First-principles data

According to DFT (r2SCAN), a pair made of tantalum on the hafnium site and hydrogen at an interstitial site (Ta(Hf)–H(i)) in ferroelectric orthorhombic hafnia (most stable geometry for each charge state) (remark: not checked against measurements) has a defect relaxation volume for q = 0 of -0.9 Å3, a slope of the defect formation energy versus biaxial strain in the (001) plane (tensile positive) for charge state 0 of 15 meV/% and a strain derivative of the defect formation energy under uniaxial tension along [100], charge state 0 of 25 meV/%.